DFT results

formula; symmetry; method; theoretical electronic band gap [eV]
tetragonal WNi2; I4/mmm, #139; DFT-HSE06; 0.0